DFT results

* hexagonal La2O3 (P-3m1), interstitial Pt: HSE06 (remark: this charge state isn't settled) distance from the Pt atom to its nearest neighbour, La (charge -2) 2.66 Å
* In-O bond-breaking step in the wet etch of In(OH)2(H2O)-OSi(OH)3 (cluster model of In silicate) by aqueous H2O2 (O-O bond retained), 3 further explicit waters, etchant at 1 mol/L, a path on which the metal first binds the new group: ωB97M-V/SMD//B3LYP-D4 (remark: this method missed its lab check; a structure keeps a stray imaginary mode; includes the metal's uptake of water; the metal may hold too few waters; forms with a further bridge, which can be much lower, were left out) electronic energy of the fourth transition state relative to the separated reactants (In-O breaks) -65.8 kJ/mol
* gas-phase protolysis Pt(acac)2 + CH3CH(CH3)OH → Pt(CH3CH(CH3)O)(acac) + Hacac, Hacac: acetylacetone (enol), acac: acetylacetonate: ωB97X-D3(BJ) activation entropy at 298 K and 1 bar (from separated reactants, singlet path) -171.9 J/(mol K), zero-point contribution to the activation enthalpy (from separated reactants, singlet path) -7.3 kJ/mol
* ion-pair production in the gas phase (e + Fe(CO)3(PF3) → CO⁺ + Fe(CO)2(PF3)⁻ + e): B2GP-PLYP-D3(BJ)//ωB97X-D3(BJ) (remark: not checked against measurements; the double hybrid and the other functionals disagree; a ground state's spin is unsure; spin-contaminated; an electronic state is unsure) thermochemical threshold energy at 0 K 15.66 eV